{"compound": "Ru(0001)-(2×2) with 0.25 ML of O in hcp sites", "system": "surface Ru atom (bonded to 9 Ru, and to Cl of the adsorbate; 1.2 Å below the adsorbate-free surface's top heavy atom; one of 3 alike) beside reacted Si(nPr)Cl3 (split into C3H7ClSi (on O and Ru) and 2 × Cl (on Ru)), at a coverage of 0.99/nm²", "method": "PBEsol ΔSCF on r²SCAN+rVV10 geometries", "remark": "its lab check passed, but had no case like this; other products may be lower", "core-level Ru 3d5/2 binding energy (from the Fermi level, calibrated to one measured line) [eV]": 279.74, "core-level Ru 3d5/2 binding-energy shift (relative to the substrate's own line) [eV]": -0.25}
{"compound": "bare Mo(110)", "system": "Ru atom (bonded to 7 C, and to 3 Mo of the surface) of intact adsorbed (benzene)(1,3-cyclohexadiene)ruthenium, coverage 0.89 per nm²", "method": "PBEsol ΔSCF on r²SCAN+rVV10 geometries", "remark": "its lab check passed, but had no case like this; partly dissociated, with a bond stretched by over 18%; its calibration, in a metal, may not carry over; less sure for a transition metal in a compound", "core-level Ru 3d5/2 binding energy (from the Fermi level, calibrated to one measured line) [eV]": 280.23}